Calculated properties

Ga$_{3}$PAsSb in Imm2, #44, ε$_{biax}$ = +1% in the (001) plane, all other strains zero by PET-OMat-S+D3(BJ) (machine-learned potential) → strain energy 2.092 meV/atom, average in-plane normal stress (+ tensile, − compressive) 1.365 GPa
Al$_{2}$NiCo in Pm, #6, biaxially strained by +0.8% in the (001) plane by GGA-PBEsol → volume 12 Å3/atom
Ge$_{3}$Si$_{5}$ in P3m1, #156, ε$_{biax}$ = -1.5% in the (0001) plane, all other strains zero by PET-MAD-S 1.6 (machine-learned potential) → lowest optical-branch frequency at the BZ center (negative for an imaginary mode) 67.87 cm^-1
HfZrN2 in P4/mmm, -1.5% uniaxial strain along [110] by BLYP → DOS within ~0.2 eV of E$_{F}$ 0.331 states/eV per atom, average electron speed at the Fermi level 9.567 10⁵ m/s, strain energy 4.066 meV/atom, tension-positive uniaxial stress -7.041 GPa